Calculated properties

| Compound | Case | Method | Remark | Result |
|---|---|---|---|---|
| single Cu adatom on a 1-ML pseudomorphic Al overlayer on Ru(0001) | - | r2SCAN+rVV10 | the added element's arrangement is assumed | d_min(adatom–Al) at the lowest-energy adsorption site 2.37 Å; height above the topmost atom of the clean surface at the most stable adsorption site 1.72 Å; adatom local spin magnetic moment, magnitude, by Hirshfeld analysis at the energetically most favourable site 0.00 Bohr magnetons; energy of the hcp hollow relative to the fcc hollow -0.014 eV |
| polar orthorhombic (Pca21) ZrO2 with Sc on 6.25% of the cation sites and compensating vacancies on 1.56% of the O sites | epitaxially strained to the (111) plane of the polar phase at -1% biaxial strain, in its own lowest-energy orientation, single Zr30Sc2O63 SQS | r2SCAN | not checked against measurements | ΔE vs. polar Pca21 film -0.7 meV per formula unit |